First-principles data

crystal & system & method & remark & IAO-derived charge of the niobium center [e] & intrinsic atomic orbital (IAO) charge of the departing nitrogen [e] \\
\hline
the second transition state in the aqueous cleavage of the Nb-N bond of NbO(OH)2-NHNbO(OH)2 (a cluster model of the oxidised surface of a nitride of Nb) by F⁻ & 3 further explicit waters, etchant at 1 mol/L, a path on which the metal first binds the new group; at this point: Nb-N breaks & ωB97M-V/SMD//B3LYP-D4 & the vibrations don't confirm a saddle & 1.87 & -0.92 \\